* Ni2CuAl3 [Pm, #6]: SCAN (remark: doubtful: it includes the strain energy of another functional's geometry) formation energy -0.31 eV/atom
* ordered Hg0.5Zn0.5S [P6_3mc, #186]: LDA formation energy -0.51 eV/atom
* AgCu3Au2Sn2 [Amm2, #38]: PBE formation energy 0.01 eV/atom
* ZrMoN2 [P-3m1, #164]: LDA formation energy -1.27 eV/atom
* wurtzite GaAs: PET-MAD-S 1.6 (machine-learned potential) formation energy -0.43 eV/atom; vs lab value: GaAs (F-43m): formation enthalpy -71 kJ/mol (298 K)
* Na4Cd2CS2 [P4/mmm, #123]: PET-MAD-S 1.6 (machine-learned potential) formation energy -0.18 eV/atom
* In6SbAs5 [P3m1, #156]: r2SCAN+D3(BJ) (remark: doubtful: it includes the strain energy of another functional's geometry) formation energy -0.33 eV/atom
* Fe5B2Sn [I4/mcm]: PET-OMat-S (machine-learned potential) formation energy -0.09 eV/atom
* Sr5Mn14B6C4 [Fmmm, #69]: PBE formation energy 0.07 eV/atom
* SnBiF [P-6m2, #187]: PET-MAD-S 1.6 (machine-learned potential) formation energy -0.74 eV/atom
* VMoN2 [P-6m2, #187]: PET-OMat-S (machine-learned potential) formation energy -0.85 eV/atom
* TaVSe5 [Pm, #6]: r2SCAN (remark: doubtful: it includes the strain energy of another functional's geometry) formation energy -0.54 eV/atom
* CdMnTe2 [P4/mmm, #123]: PBEsol (remark: not the ground state) formation energy -0.07 eV/atom
* ordered InTe0.5Se0.5 [P4/mmm, #123]: TPSS (remark: doubtful: it includes the strain energy of another functional's geometry) formation energy -0.19 eV/atom
* ordered In0.75Ga0.25Sb0.5As0.5 [P-4m2, #115]: r2SCAN formation energy -0.28 eV/atom
* Sc2Ge2Te5 [P3m1, #156], P3m1 configuration, 36% heteroatomic pairs: rev-vdW-DF2 formation energy -0.70 eV/atom
* TiWC [P3m1, #156]: MS2 (remark: doubtful: it includes the strain energy of another functional's geometry) formation energy -0.44 eV/atom
* InGaAlSb3 [P3m1, #156]: PBEsol formation energy -0.08 eV/atom
* ordered Mg0.5Cd0.5CoO2 [P3m1, #156]: PBE (remark: not the ground state) formation energy -1.21 eV/atom
* Ag3Au3Sn2 [Pm]: SevenNet-0 (machine-learned potential) formation energy -0.08 eV/atom
* InBPSb [Pmm2, #25]: r2SCAN (remark: doubtful: it includes the strain energy of another functional's geometry) formation energy 0.14 eV/atom
* AgCuCo [P3m1, #156]: PET-OMat-S (machine-learned potential) (remark: not the ground state) formation energy 0.28 eV/atom
* Ba3Pb2 [P4_32_12, #96]: PBEsol (remark: doubtful: it includes the strain energy of another functional's geometry) formation energy -0.61 eV/atom
* B2NP [P-6m2]: LDA formation energy 0.06 eV/atom